With Boltzmann transport with scattering in proportion to the density of states (r²SCAN's bands fitted to HSE06's, with spin-orbit coupling), we obtain for Cd1 Sb2 [I4122] (temperature: 600, bands: hse06) an undoped Seebeck coefficient at 600 K (scattering rate proportional to the DOS) of -306 μV/K.
With Boltzmann transport with scattering in proportion to the density of states (r²SCAN's bands fitted to HSE06's, with spin-orbit coupling), we obtain for Hg1 S1 Sn1 [P21/m] an undoped Seebeck coefficient at 600 K (scattering rate proportional to the DOS) of 39 μV/K, a Seebeck coefficient α with DOS-proportional scattering at an n-type carrier density of 10²⁰ cm⁻³ and 600 K of -7 μV/K and a S (p = 10²⁰ cm⁻³, T = 600 K, τ⁻¹ ∝ DOS) of 65 μV/K.